According to DFT (r2SCAN), EuRh$_2$Cd$_2$ in I4/mmm, #139 has a shear modulus G of 22 GPa and a Young's modulus of 60 GPa. At the DFT (r2SCAN) level, Au$_2$HfAl in Fm-3m, #225 shows a shear modulus G of 23 GPa and a Young's modulus of 66 GPa. According to DFT (r2SCAN), Ti2ZnB2 in P4/mbm has a shear modulus G of 130 GPa and a Young's modulus of 317 GPa. According to DFT (r2SCAN), Ta2V3Si in P63/mmc has a shear modulus G of 76 GPa and a Young's modulus of 203 GPa. According to DFT (r2SCAN), Co$_2$AlSi$_2$ in P-3m1, #164 has a shear modulus G of 113 GPa and a Young's modulus of 285 GPa. According to DFT (PBE), V4MoBC4 in Cmcm (no spin) has a shear modulus G of 193 GPa and a Young's modulus of 477 GPa. At the DFT (PBE) level, A15 vanadium-gallium in Pm-3n, #223 (ISPIN = 1) shows a shear modulus G of 16 GPa and a Young's modulus of 47 GPa. According to DFT (r2SCAN), tetragonal CoNiH2 in P4/mmm (spin-restricted) has a shear modulus G of 78 GPa and a Young's modulus of 212 GPa.